| crystal | space group | method | elastic tensor component C11 [GPa] | elastic tensor component C12 [GPa] | elastic tensor component C13 [GPa] | elastic tensor component C33 [GPa] | elastic tensor component C44 [GPa] | elastic tensor component C66 [GPa] |
|---|---|---|---|---|---|---|---|---|
| ordered Sr0.5Ca0.5GaN | P4mm | r2SCAN meta-GGA | 124 | 34.6 | 37.5 | 203 | 30.8 | 43.7 |